First-principles data

At the SevenNet-l3i5+D3(BJ) (machine-learned potential) level, Cs2Li2SnO4 (C2/m) shows an E_form of -1.7 eV atom⁻¹.
According to hybrid DFT (HSE06), CaZnAgIn (F-43m) has an E_form of -0.3 eV atom⁻¹.
At the DFT-LDA level, Ga3Al2P2N3 (R3m) (remark: doubtful: it includes the strain energy of another functional's geometry) shows an E_form of -0.6 eV atom⁻¹.
At the RPA@PBEsol level, CoNiAl2 (P4/mmm) (remark: doubtful: it includes the strain energy of another functional's geometry) shows an E_form of -0.5 eV atom⁻¹.